r2SCAN meta-GGA predicts that V$_{3}$Pd$_{2}$Pt (space group P4/mmm) has an incompressibility of 230 GPa.

r2SCAN meta-GGA gives Cu3AsCl3 (space group Pm) an incompressibility of 33 GPa.

SevenNet-l3i5 (machine-learned potential) predicts that Y$_{2}$CoPtGa$_{4}$Al$_{8}$ (space group I4/mmm) has an incompressibility of 91 GPa.

HSE06 hybrid DFT gives ScNiZnAl (space group F$\bar{4}$3m) an incompressibility of 113 GPa.